Calculated properties

delafossite copper aluminum oxide (R-3m), -1% uniaxial strain along [0001] by PBEsol => E_strained − E_unstrained 1.807 meV atom⁻¹, uniaxial normal stress (compression negative) -5.378 GPa
face-centered cubic Rn, started as fcc by rVV10 => volume 58.8 Å³ per atom
Ni3CuAl2 (P3m1) by EAM (force field) (remark: doubtful: it relaxed to a cell whose proportions differ from the given one's by over 8%) => C44 22.84 GPa, isotropic Poisson ratio (VRH) 0.303, polycrystalline P-wave velocity 4.040 km s⁻¹, isotropic aggregate VS 2.149 km s⁻¹, Debye temperature from elastic constants 305.7 K
cobalt(II) iodide (CoI2), atomically thin sheet, on the lattice of CdI2 by LDA (remark: doubtful) => work function Φ 5.19 eV